Computed values

an O vacancy near the interface of SiO$_{2}$ on the (0001) and (000-1) faces of 4H-SiC (a-SiO$_{2}$, 5.0 Å from interface 1 with the Si-terminated (0001) face of 4H-SiC, 2-Si-bonded site) was studied in HISS (remark: one site in one model; one charge is only metastable; the same calculation in HSE06 missed its lab check), where its (+1/0) charge transition level above the VBM of 4H-SiC equals -0.25 eV.